1. GaCoHf [P-62m]: optB88-vdW density of states within about 0.2 eV of the Fermi level 0.697 states/eV per atom
2. Mn3Li2SbO8 [C2/m]: DFT (PBE) density 4.539 g/cm³, mean distance to the nearest neighbour 1.938 Å, lattice constant a 10.07 Å, lattice constant b 6.116 Å, lattice constant c 6.226 Å, β of the conventional cell 125.2 °
3. CaMgGe [F-43m]: DFT (PBEsol) bulk modulus 44 GPa
4. Al6Sn [C2/m]: DFT (PBE) (remark: doubtful: it includes the strain energy of another functional's geometry) formation energy 0.09 eV per atom